Computed values

Formula	Space group	Theory	Calculated band-gap energy [eV]
Sn<sub>2</sub>VSSe<sub>5</sub>	P3m1, trigonal	sX-LDA	0.0